Calculated properties

Compound & Symmetry & Case & Method & Remark & Result \\
\hline
isolated slab with 6 metal-atom layers built from bulk P42/nmc Hf$_{0.5}$Zr$_{0.5}$O$_{2}$ in the (110) orientation & - & alternating Hf/Zr planes, 2 F substituting for each of 2 O per 26 Å² per side, indexed to a 3.6 × 3.6 × 5.2 Å cell & LDA on r2SCAN+rVV10 geometries & not checked against measurements; the bare film is only metastable; it may have no barrier to the lower form; only metastable & energy of the exchange reaction between the bare film and HF, evolving H$_{2}$O, per O replaced by 2 F (negative if exothermic) -2.943 eV \\
periclase (magnesia) & - & magnesium-site nickel, charge -1, spin 1/2, about D2h symmetry, nucleus: Mg with 6 O at 1.99 to 2.12 Å, 4.23 Å from the atom with the most spin, mean of 2 alike & DD-PBE0 on HSE06 geometries & the isotropic part lacks core polarization & ²⁵Mg isotropic hyperfine coupling constant -0.47 MHz; b(²⁵Mg) = (A∥ − a)/2 -0.10 MHz \\
HfO2 & Pca21 & C on O's site next to Zr on Hf's site, charge -2, at a 4-fold site of O, C1 symmetry, atom: the defect's C, with 3 Hf and 1 Zr as neighbours & r2SCAN & - & single-atom spring constant k$_{max}$ along the stiffest direction with all other atoms clamped 28.8 eV/Å²; second-largest eigenvalue of the single-atom Hessian (all other atoms frozen) 21.9 eV/Å²; lowest eigenvalue of the single-atom Hessian (all other atoms frozen) 19.4 eV/Å² \\
Sr-doped rocksalt Zn$_{0.67}$Mg$_{0.33}$O with 4.17% of the cation sites substituted & - & fully relaxed Zn$_{30}$Mg$_{16}$Sr$_{2}$O$_{48}$ supercell, one special quasi-random structure & PBEsol & the same calculation in r2SCAN+rVV10 missed its lab check & energy referenced to the wurtzite polymorph 83.4 meV per formula unit \\
reaction Al(CH3)2Cl* → Al(CH3)2* + Cl* on Al-terminated RuAl(100) precovered with 1.9 tmm per nm² & - & 1.07 nm² cell, tmm: trimethylenemethane & harmonic transition-state theory on RPBE//rev-vdW-DF2 & the barrier may be too high, as the path starts above the reactants' lowest state; the program warned about an electronic state; may be too fast, as any rise to the separated fragments isn't counted & log10 of the rate constant of the forward reaction in s⁻¹ at 200 °C 3.0; log10 of the rate constant of the forward reaction in s⁻¹ at 300 °C 4.5; log10 of the rate constant of the forward reaction in s⁻¹ at 400 °C 5.6; log10 of the probability of reaction per impinging gas molecule at 300 °C, provided the layer does not block it -10.4 \\
aqueous conversion of [Ni(C2H3O2)3(H2O)3]⁻ (octahedral, triplet, ligand bound by 3 carboxyl O) to [Ni(C2H3O2)3(H2O)]⁻ (octahedral, triplet, ligand bound by 5 carboxyl O) & - & balanced by liquid water; ligand, in any protonation state: acetate & ωB97M-V/SMD//B3LYP-D4 with 12 explicit outer waters and a learned potential's vibrations & not checked against measurements; unsure by about 10 kJ/mol & Gibbs energy change under standard-state conditions at 25 °C 9.0 kJ mol⁻¹ \\
orthorhombic silicon carbodiimide nitride & #41 & phosphorus interstitial defect & DD-RSH-CAM & a lower state may be missing; the carriers may be the host's own; a charge may not be stable; this method missed its lab check & (1−/2−) level relative to the valence band maximum 5.61 eV; (1−/2−) level's depth below the conduction band minimum 1.85 eV; (2−/3−) level relative to the valence band maximum 6.10 eV; (2−/3−) level's depth below the conduction band minimum 1.36 eV \\
cubic zirconium trialuminide & #221 & vacant aluminum site neighboring a nitrogen interstitial defect & RPBE + defect scattering theory & not checked against measurements & residual resistivity per atomic percent in the dilute limit 12.1 μΩ cm per at.% \\
bare Ag(111) & - & ordered monolayer of the alcohol C8H18O (R-OH → RO* + ½ H2, R = octyl), 5.56 molecules per nm², 2 per cell & optB88-vdW on rev-vdW-DF2 geometries & not checked against measurements & ΔE$_{rxn}$ per molecule (vs uncoated surface + gas, negative if favourable) -0.68 eV \\
Si dangling bond (backed by three O) with added OH near the interface of SiO2 on Si(001) (model 2) & - & 2.6 angstroms inside the SiO$_{2}$ (amorphous) from interface 1 & r2SCAN & one site in one model; shallow levels aren't counted; a lower structure may be missing; its depth differs with its charge & charge state of lowest formation energy over the whole Si band gap 0.00 e \\
beta-silicon nitride & - & tantalum interstitial defect, total magnetic moment 2 μB for q = +1 and 1 μB for q = 0 & r2SCAN & - & ΔQ in the one-dimensional configuration coordinate diagram (+1/0) 1.09 amu^½ Å; largest shift in atomic position between the relaxed +1 and 0 charge states 0.08 Å \\
amorphous In-Zn oxide (In:Zn = 1:5) & - & O atom (bonded to 4 Zn; 3.63 Å from the defect) at an O vacancy (charge 0; the missing O was bonded to 4 Zn; nearest metals Zn at 1.7 Å, Zn at 1.8 Å, Zn at 1.9 Å, Zn at 2.1 Å and Zn at 3.2 Å) & HSE06 on r2SCAN geometries & such values missed their lab check; a learned potential made the glass; it may ionize in a larger cell; the sign means little, as η is near 1 & ¹⁷O quadrupolar coupling constant C_Q -2.74 MHz \\
amorphous multicomponent oxide with In, Ga and Zn cations in a mole ratio of 1:1:2 & - & Zn atom (bonded to 4 O; 2.82 Å from the defect) at interstitial H (charge -1; as H on metal; nearest metals Ga at 1.7 Å, In at 1.9 Å, Zn at 2.8 Å, Zn at 2.9 Å and Zn at 3.2 Å) & r2SCAN & not checked against measurements; a learned potential made the glass; usually not the lowest form at this charge; without the cell's charged background, about 0.2 eV higher per unit of positive charge; with the core hole its sign may differ & Zn 1s binding energy shift in the initial-state approximation, relative to the Zn mean in the pristine film -0.15 eV; initial-state chemical shift of the Zn 1s XPS binding energy from the same atom's defect-free value -0.16 eV \\
wurtzite GaN & P63mc & In on Ga's site next to a vacancy of N, charge +2, spin 1/2, about Cs symmetry, nucleus: Ga with 3 N at 1.88 to 1.89 Å, 3.32 Å from the atom with the most spin, mean of 2 alike & DD-PBE0 on HSE06 geometries & rough, as it's sensitive to the k-mesh; the isotropic part lacks core polarization & isotropic hyperfine parameter a(⁶⁹Ga) -11.9 MHz; axial hyperfine coupling constant b of ⁶⁹Ga (with A∥ = a + 2b) 19.5 MHz \\
1.4×10²¹ cm⁻³ Si-doped InAlP$_{2}$ (P-4m2 host, Al-site dopant fraction 12.5%) & - & neutral dopants arranged periodically in an ordered alloy, fixed undoped r2SCAN cell, without spin-orbit interaction & LAK on r2SCAN geometries & not checked against measurements; the Fermi level is uncertain; the sampled k-points may miss some valleys & E$_{F}$ − E$_{C}$ 0.268 eV \\
interstitial C close to the interfaces between SiO$_{2}$ and both polar basal faces of 4H-SiC (model 3) & - & 1.5 Å deep in the 4H-SiC from interface 1, Si face (0001) in contact with SiO$_{2}$, bonds to 2 C + 1 Si in charge state +2, to 1 C + 3 Si in charge state -2 & HSE06 & one site in one model; its depth differs with its charge; this method missed its lab check & ε(-1/-2) − E$_{VBM}$, a-SiO$_{2}$ 5.57 eV; thermodynamic transition level (-1/-2), energy below the conduction band minimum of amorphous SiO$_{2}$ 1.91 eV \\
[Fe(C$_{10}$H$_{12}$N$_{2}$O$_{8}$)]2- (solvent: water) & - & octahedral, quintet, ligand bound by 2 amine N and 4 carboxyl O; ligand, in any protonation state: ethylenediaminetetraacetate & ωB97M-V/SMD//B3LYP-D4 with 12 explicit outer waters & - & net IAO charge on the outer-sphere waters -0.66 e \\
rhombohedral bismuth triselenide & - & lithium interstitial defect, Δμ$_{i}$ = 0 for all elements, relative to the elemental phases & HSE06 & a lower state may be missing; not checked against measurements & formation energy with the Fermi level at midgap -1.86 eV; favored charge state for the Fermi level at the gap center 1 e; E$_{f}$(q = +1, E$_{F}$ = E$_{VBM}$) -2.28 eV \\
gas-phase reaction Ru(acac)2(CO) + cyclo[NHSiH2NHSiH2] → RuH(cyclo[NSiH2NHSiH2])(acac)2(CO) & - & second reactant: a molecular model of a silazane ring of two Si; surface modeled: silicon nitride; acac: acetylacetonate & ωB97X-D3(BJ) & - & Ru Hirshfeld charge (first reactant) 0.49 e \\
Hf on Ru's site in amorphous Ru46W28N26 & - & mean over sites & r2SCAN & a learned potential made the glass & Hf Bader charge 1.73 e; Bader volume of Hf 11.9 Å³; m_Hf 0 μB; first-neighbour distance of the Hf atom 2.09 Å \\
amorphous In-Ga oxide (In:Ga = 2:1) & - & In atom (with a share of the trapped electrons; neighbours O at 2.12, 2.23, 2.28 and 2.43 Å; nearest metal Ga at 2.96 Å; 1.72 Å from the defect) at an O vacancy (charge 0; the missing O was bonded to 2 In and 1 Ga; nearest metals In at 1.7 Å, Ga at 1.9 Å, In at 2.4 Å, In at 3.4 Å and In at 3.4 Å) & LAK on r2SCAN geometries & such values missed their lab check, which had only other elements; a learned potential made the glass; it may ionize in a larger cell & QCC C_Q for In-115 -305 MHz; EFG asymmetry parameter η 0.41 \\
MgAl$_{2}$O$_{4}$ in the amorphous state & - & reaction Mg-O + HF → Mg-F + H-O of one molecule with one Mg-O bond, reacting bond 2.12 Å, picked for a low product, attacked Mg CN(O) = 5, leaving O CN = 1 Al + 3 Mg, angles to the bond 83°/88°/128° & r2SCAN on r2SCAN+rVV10 geometries & the same calculation in r2SCAN+rVV10 missed its lab check on reaction energies; a learned potential made the glass; other bonds change too; the search is unsure in glasses with a metal; the molecule falls apart with no barrier; the attacked bond doesn't fully break; includes a lasting rearrangement of the glass & E(product) − E(empty glass) − E(free molecule) -1.73 eV \\
zincblende boron nitride & - & vacant nitrogen site neighboring boron-site beryllium, charge 0, atom: N with 3 B at 1.52 to 1.54 Å and 1 Be at 1.63 Å, 1.6 Å from the defect & r2SCAN ΔSCF & such values missed their lab check & N 1s core-level shift relative to the perfect crystal -0.95 eV; initial-state term of ΔE$_{B}$(N 1s) (defective minus perfect crystal) -1.04 eV; core-hole screening component of the nitrogen 1s XPS chemical shift vs. the defect-free crystal 0.09 eV \\
polar o-HfO$_{2}$ with 6.25% of the cations replaced by Ca and 3.12% of the O sites left vacant as compensation & - & epitaxially strained to the (111) plane of the polar phase at +2% biaxial strain, in its own lowest-energy orientation, single Hf$_{30}$Ca$_{2}$O$_{62}$ SQS & r2SCAN+rVV10 & not checked against measurements & shortest pseudocubic lattice parameter 5.065 Å; intermediate pseudocubic lattice constant 5.117 Å; longest pseudocubic lattice parameter 5.279 Å \\
the gas-phase ion-pair formation e⁻ + Pd(NH2)(acac) → Pd(NH2)⁺ + acac⁻ + e⁻ & - & acac: acetylacetonato & PBE0-D3(BJ)//ωB97X-D3(BJ) & not checked against measurements & 0 K thermochemical limit for the reaction 7.93 eV \\
initially clean Si(100)-p(2×2) buckled-dimer surface with F at a coverage of 13.5 × 10¹⁴ cm⁻² & - & one impact of a neutral 35 eV Ar atom, 0° incidence, line of flight 0.72 Å from F located 1.0 Å above the top and 1.81 Å from Si located 0.2 Å under the top, surface temperature 0 K & r2SCAN+rVV10 on r2SCAN geometries & not checked against measurements; one trajectory, not a mean & E(relaxed slab) + E(departed species at rest) − E(initial slab) − E(free projectile) 5.89 eV \\
amorphous In-Ga-Zn oxide (In:Ga:Zn = 4:1:1) & - & O atom (bonded to 3 In and 1 Ga; to 2 In and 1 Ga without the defect; 3.07 Å from the defect) at an O vacancy (charge 0; the missing O was bonded to 4 In; nearest metals In at 1.8 Å, In at 2.0 Å, In at 2.4 Å, In at 2.7 Å and In at 3.6 Å) & HSE06 on r2SCAN geometries & such values missed their lab check; a learned potential made the glass; it may ionize in a larger cell & ¹⁷O quadrupolar coupling constant C_Q 4.24 MHz \\
exchange reaction CuCl(g) + GeH$_{4}$(g) → CuH(g) + GeH$_{3}$Cl(g) & - & - & ωB97M-V//ωB97X-D3(BJ) & not checked against measurements & molar reaction enthalpy Δ$_{r}$H at T = 298 K 54.8 kJ mol⁻¹; ΔG$_{rxn}$ (100 °C, 1 bar) 52.7 kJ mol⁻¹; ΔG$_{rxn}$ (200 °C, 1 bar) 52.1 kJ mol⁻¹; ΔG$_{rxn}$ (300 °C, 1 bar) 51.3 kJ mol⁻¹; ΔG$_{rxn}$ (400 °C, 1 bar) 50.5 kJ mol⁻¹ \\
amorphous Ga-Zn oxide (Ga:Zn = 5:1) & - & O atom (neighbours Ga at 1.80 Å (which has 4 O), Ga at 1.87 Å (4 O), Ga at 2.17 Å (5 O)), defect-free, quenched sample 5, 1 eV broadening, energy scale calibrated to ZnO's measured peak & r2SCAN with half a core hole & not checked against measurements; a learned potential made the glass & cross section at the 1st of 4 maxima in the O K-edge NEXAFS spectrum 1.05 Mb; O K-edge XANES peak height (absolute cross section, 2nd of 4 peaks) 0.92 Mb; maximum cross-section of the 3rd of 4 peaks in the O K-edge absorption spectrum 1.03 Mb; photoabsorption cross-section σ at O K-edge peak 4 of 4 0.51 Mb \\
layered hexagonal phase of GaN containing strontium at 4.17% and silicon at 4.17% of the cation sites, constrained to stay flat & - & fully relaxed Ga$_{44}$Sr$_{2}$Si$_{2}$N$_{48}$ supercell, one special quasi-random structure & r2SCAN+rVV10 & not checked against measurements & a-axis length 3.333 Å; c-axis lattice parameter 4.695 Å \\
gaseous Mo(EtCp)2H & - & name: bis(ethylcyclopentadienyl)hydridomolybdenum & binary-encounter-Bethe (BEB) theory on G0W0 levels//ωB97X-D3(BJ) & not checked against measurements & ionization rate constant K$_{iz}$ for Maxwellian electrons at T$_{e}$ = 2 eV 3.3e-15 m³/s; ionization rate constant K$_{iz}$ for Maxwellian electrons at T$_{e}$ = 3 eV 1.7e-14 m³/s; ionization rate constant K$_{iz}$ for Maxwellian electrons at T$_{e}$ = 5 eV 8.2e-14 m³/s; ionization rate constant K$_{iz}$ for Maxwellian electrons at T$_{e}$ = 10 eV 3.5e-13 m³/s \\
zincblende silicon carbide & - & silicon-site cobalt, overall spin moment 3 μB when the defect charge is 0, 4 μB when it is -1, metastable arrangement when it is 0 & r2SCAN & a lower electronic state was found; the spin is unsure & ΔQ in the one-dimensional configuration coordinate diagram (0/-1) 0.97 amu^½ Å; largest shift in atomic position between the relaxed 0 and -1 charge states 0.07 Å \\